- RbKI2O6 in Pm, no. 6: r2SCAN lowest optical phonon frequency at Γ (imaginary shown as negative) -47.76 cm^-1, mean electronic dielectric constant ε∞ 3.369, polarization-averaged long-wavelength refractive index 1.836